Calculated properties

orthorhombic Cd1 Cl5 K1 Rb2 [#25] by r2SCAN+rVV10 => net magnetic moment μ 0.00 μB per atom
tetragonal C1 I1 Pa1 [#129] by r2SCAN+rVV10 => layer exfoliation energy 18.7 meV/Å²
monoclinic Be1 H2 O4 Si1 [#4] by r2SCAN+rVV10 => average volume per atom 9.2 Å³ per atom
LaIrSi [P213] by r2SCAN => density 9.05 g cm⁻³, energy above the convex hull of competing phases -68 meV atom⁻¹, cohesive energy 6.34 eV/atom, electronic DOS g(E_F) 0.31 per eV per atom
orthorhombic Cr1 Fe1 Mg1 O4 [#74] by PBE => net magnetic moment μ 0.29 μB per atom
cubic Na3SbSe4 [I-43m] by HSE06 => calculated minimum vertical gap between the valence and conduction bands 1.93 eV
hexagonal Fe1 Mg3 Sb2 Y3 [#189] by PBE => density 4.94 g cm⁻³, energy above the convex hull of competing phases 20 meV atom⁻¹, cohesive energy 3.59 eV/atom, electronic DOS g(E_F) 0.13 per eV per atom
tetragonal Ba3 Nb2 O12 Tc2 [#123] by r2SCAN => net magnetic moment μ 0.00 μB per atom
rhombohedral Mn2 Na1 O6 Pr1 [#155] by a study of an altermagnet's splitting in HSE06 (with r2SCAN's k-mesh correction) (remark: from a coarse k-mesh) => HSE06 mean altermagnetic band splitting 0.036 eV
V3Fe2SiC3 [P4/mmm] by r2SCAN => average volume per atom 9.8 Å³ per atom
ScNi3B2 [P6222] by r2SCAN => average volume per atom 10.1 Å³ per atom
rhombohedral BiAlO3 [#161] by r2SCANh => calculated E_g 4.20 eV